ordered Ba₀.₅Ca₀.₅Te₂ (P4/nbm, no. 125), free holes by HSE06 + SOC -> absolute Seebeck coefficient S(T = 900 K) at doping level N = 1e+18 cm⁻³ 234 uV/K, absolute Seebeck coefficient S(T = 900 K) at doping level N = 1e+19 cm⁻³ 341 uV/K, absolute Seebeck coefficient S(T = 900 K) at doping level N = 1e+20 cm⁻³ 166 uV/K
Sr₂Zn(OH)₆ (P2₁/c, no. 14) by DFT-r2SCAN -> specific isochoric heat capacity cv at T = 298 K 0.681 kJ/(kg K)